Computed values

Q: What does HSE06 ΔSCF give for a Ga atom (bonded to 4 O at 1.83 to 1.94 Å; 2.8 Å from the defect's centre; 4.4 Å into the amorphous InGaZn4O7 from the interface) at an O vacancy (charge +2; 2.7 Å into the amorphous InGaZn4O7 from the interface) in a stack of amorphous HfO2 film on amorphous InGaZn4O7 (remark: atoms' shifts narrowly missed their lab check; one small model of the interface; includes a wider rearrangement of the stack)?
A: The Ga 2p XPS peak shift toward higher binding energy from the average position inside the amorphous InGaZn4O7 before the defect is introduced is 0.20 eV.

Q: What does r2SCAN+rVV10//rev-vdW-DF2 give for the reaction Ir(cod)(Cp)* → Ir(Cp)* + cod* on Ir(211) precovered with 5.5 H per nm² (1.82 nm² cell, cod: 1,5-cyclooctadiene) (remark: the same calculation in rev-vdW-DF2 missed its lab check on clean surfaces' barriers; an adsorbate's ring lies on the surface, and has nearly left its metal; the barrier may be far too high, as the path may not begin at the reactant's lowest pose; DFT didn't follow the whole path)?
A: The barrier height from the adsorbed reactant to the transition state is 2.11 eV.

Q: What does ωB97M-V/SMD//B3LYP-D4 give for HF2⁻-induced rupture of the Ge–Ge bond in the model germanium cluster GeH(GeH3)(OH)-GeH3 in water with NH4⁺ present (3 further explicit waters, etchant at 1 mol/L, its parts already together, direct path with no adduct) (remark: this method missed its lab check)?
A: The E_elec(RC) rel. to isolated reactants is -36.6 kJ mol⁻¹, the electronic energy of the transition state relative to the separated reactants (Ge-F forms, Ge-Ge breaks and H transfer) is 82.2 kJ/mol and the electronic energy of the exit-channel complex relative to the separated-reactant asymptote is -56.4 kJ mol⁻¹.

Task: estimate the DFT-HSE06 result for Si on Hf's site next to Si on Hf's site in HfSiO4 (space group I41/amd) (charge +3, spin 3/2, about C1 symmetry, nucleus: Si with 4 O at 1.60 to 1.70 Å, 1.7 Å from the atom with the most spin) (remark: the isotropic part lacks core polarization).
Answer: A_iso(²⁹Si) 10.9 MHz and axial component b of the ²⁹Si hyperfine tensor (A∥ = a + 2b) -0.38 MHz

Q: What does DFT-r2SCAN give for an O atom (bonded to 1 In and 3 Zn; 2.95 Å from the defect) at an O vacancy (charge 0; the missing O was bonded to 1 In and 2 Zn; nearest metals Zn at 1.6 Å, Zn at 1.6 Å, In at 1.9 Å, Zn at 3.3 Å and Zn at 3.4 Å) in amorphous In-Zn oxide (In:Zn = 1:2) (remark: such values missed their lab check; a learned potential made the glass)?
A: The ¹⁷O quadrupolar coupling constant C_Q is -1.85 MHz and the quadrupole asymmetry parameter η is 0.68.

Task: estimate the LAK on r2SCAN geometries result for an O atom (bonded to 3 In and 1 Zn; 2.62 Å from the defect) at an O vacancy holding one H (charge -1; as H on metal; the missing O was bonded to 3 In and 1 Zn; nearest metals In at 1.8 Å, In at 2.2 Å, Zn at 2.2 Å, In at 2.3 Å and Zn at 3.7 Å) in amorphous In-Ga-Zn oxide (In:Ga:Zn = 2:1:2) (remark: such values missed their lab check; a learned potential made the glass; it may ionize in a larger cell; metals trap two of the electrons, and in HSE06 such forms are almost never as stable as charge +1).
Answer: ¹⁷O quadrupolar coupling constant C_Q -1.85 MHz

Q: What does DFT-HSE06 give for scandium at the hafnium position next to fluorine at the oxygen position in monoclinic HfO2 (charge -1, spin 1/2, on the O site with 3 Hf at a mean 2.08 Å, about C1 symmetry, nucleus: Hf with 7 O at 2.05 to 2.24 Å, 3.39 Å from the atom with the most spin) (remark: hardly checked against measurements for such a metal; the orbital term is left out, and may be large; the isotropic part lacks core polarization)?
A: The smallest-magnitude principal value of the ¹⁷⁷Hf hyperfine tensor is 17.5 MHz, the intermediate-magnitude principal value of the ¹⁷⁷Hf hyperfine tensor is 20.4 MHz and the ¹⁷⁷Hf HFC principal value Aii (greatest in magnitude) is 20.6 MHz.

Q: What does r2SCAN with half a core hole give for the mean spectrum of 8 random O atoms in amorphous oxide of In and Ga in the atomic ratio 1:2 (defect-free, quenched sample 1, 1 eV broadening, energy scale calibrated to ZnO's measured peak) (remark: such values missed their lab check; a learned potential made the glass)?
A: The onset energy of the oxygen K-edge NEXAFS spectrum at the 0.25 Mb level is 532.32 eV, the center of mass of the O K-edge XAS spectrum between 528 and 548 eV is 538.92 eV, the photon energy of the 1st of 2 absorption maxima at the oxygen K edge is 535.0 eV and the O K-edge photoabsorption peak location (no. 2 of 2) is 538.9 eV.

Q: What does r2SCAN+rVV10 give for a bilayer of α-In2Se3-type Al2Se3 (fourfold side down) on α-In2Se3-type Al2Se3 (fourfold side up) midway between AcBbA BaAcB and AcBbA CbBaC stacking (sites lettered from the bottom, anions in capitals) (remark: not checked against measurements)?
A: The energy relative to AcBbA BaAcB stacking is 12.65 meV per unit cell and the interlayer spacing d (between the facing atomic planes) is 3.502 Å.

Q: What does one-shot HSE06 on r2SCAN+rVV10 orbitals and geometries give for a free-standing θ-Al2O3(001) slab (C2/m) with 3 cation layers (indexed on a 11.8 × 2.9 × 5.6 Å cell, bare) (remark: not checked against measurements; it may have no barrier to the lower form; only metastable)?
A: The γ_surf (mean of both faces) is 1.92 J/m² and the energy relative to bulk α-corundum (R-3c) is 726.8 meV per cation.

Q: What does rev-vdW-DF2 on r2SCAN+rVV10 geometries give for the reaction Ca-O + HF → Ca-F + H-O of one molecule with one Ca-O bond in CaMgSi2O6 in non-crystalline form (at one 2.43 Å bond picked as typical, with the attacked Ca bonded to 7 O, and the leaving O to 1 Si and 3 Ca at angles of 105°, 110° and 117° to the bond) (remark: the same calculation in r2SCAN+rVV10 missed its lab check on reaction energies; a learned potential made the glass; other bonds change too; the search is unsure in glasses with a metal)?
A: The energy of the product minus that of the free molecule plus the empty glass is -0.01 eV.

Task: estimate the DFT-r2SCAN result for a Ga atom (with a share of the trapped electrons; neighbours O at 1.88, 1.90 and 1.91 Å; nearest metal Ga at 2.56 Å; 1.63 Å from the defect) at an O vacancy with one H 2.8 Å away (charge -1; as H on metal; the missing O was bonded to 2 Ga and 2 Zn; the metals nearest to the vacant site are Ga at 1.5 Å, Ga at 1.6 Å, Zn at 2.5 Å, Zn at 2.8 Å and Ga at 3.6 Å) in underdense amorphous InGaZnO4 of density 5.24 g/cm³ (remark: not checked against measurements; a learned potential made the glass; metals trap two of the electrons, and in HSE06 such forms are almost never as stable as charge +1; without the cell's charged background, about 0.2 eV higher per unit of positive charge; with the core hole its sign may differ).
Answer: Ga 1s binding energy shift without final-state effects, relative to the Ga average in the defect-free film 0.05 eV and ΔEB(Ga 1s, initial state) with respect to the same site in the defect-free cell -0.08 eV